Q: What does HSE06@PBE give for the (11-20) trigonal InAl2P3 surface (space group P3m1) (5.9 Å film)?
A: The theoretical lowest direct bandgap is 1.332 eV.